First-principles data

gaseous RhBr (name: rhodium monobromide) was studied in binary-encounter-Bethe (BEB) theory on Hartree-Fock orbitals with an ωB97M-V threshold (remark: not checked against measurements; its ionization threshold is unsure; Hartree-Fock's electronic state may differ from DFT's), where its maximum total electron ionization cross section σ_max equals 10.3 Å² and its peak position of the electron-impact ionization cross section equals 64 eV. Cu substituting for Al at the coincidence interface of Al-terminated θ-CuAl2(001) with Ti(0001) (antisite coverage of one per 1.08 nm², surface unit cells matched 3:15, relative rotation 15°, 0.1% and -3.6% strain on Ti) was studied in PBEsol (remark: not checked against measurements; an idealized interface, with no sites tried inside the Ti; the partner has distorted; the interface was relaxed in a higher electronic state), where its E_seg,min (from a substitutional site in bulk CuAl2, negative if bound) equals -0.29 eV. NaZn4Sb3 (space group P63/mmc) (r2SCAN structure) was studied in r2SCAN + Boltzmann transport with a constant mean free path (remark: this method missed its lab check; its Fermi surface is small, so slight doping could change this greatly; it has a gap, or nearly one, in some functional, so may be no metal; the mean Hall coefficient's sign depends on the scattering that is assumed; may not be converged; so anisotropic that a polycrystal's value can lie far from the mean), where its 295 K ordinary Hall coeff. (low field, B along a, − for electrons, + for holes) equals 222 ×10⁻¹⁰ m³/C, its ordinary Hall resistivity per unit field ρ_H/B at 295 K for weak B along c (negative for electron-like conduction) equals 95.9 ×10⁻¹⁰ m³/C and its ordinary Hall coefficient R_0 in the weak-field limit at 295 K, averaged over directions (negative for electron-like carriers) equals 180 ×10⁻¹⁰ m³/C. Within HISS, H_i in amorphous InGaZnO4 with a low mass density of 4.75 g/cm³ (electron chemical potential at the CBM, ½H2 as the reservoir) (remark: a learned potential made the glass; not checked against measurements) is found to have a standard deviation of the formation energy over sites, charge state +1 of 0.27 eV and a width (standard deviation) of the distribution of formation energies over sites for charge -1 (hydride centers only at -1) of 0.38 eV.